DFT results

ωB97M-V/SMD//B3LYP-D4 with no outer waters predicts that aqueous [Pb(C3H4N2)(H2O)4]²⁺ (roughly square pyramidal, singlet, ligand bound by 1 ring N, protonated at ring N; ligand, in any protonation state: pyrazole) has a Wiberg index of the bond between lead and the ligand's endocyclic nitrogen of 0.36, a minimum Pb–water Wiberg bond order of 0.14 and a highest Wiberg bond index (WBI) between Pb and a coordinated water molecule of 0.25.
ωB97M-V/SMD//B3LYP-D4 with no outer waters predicts that [Pb(C2H2N3)(H2O)3]⁺ in aqueous solution (distorted seesaw, singlet, ligand bound by 1 ring N; ligand, in any protonation state: 1,2,4-triazole) has a Wiberg index of the bond between lead and the ligand's endocyclic nitrogen of 0.45, a minimum Pb–water Wiberg bond order of 0.21 and a highest Wiberg bond index (WBI) between Pb and a coordinated water molecule of 0.29.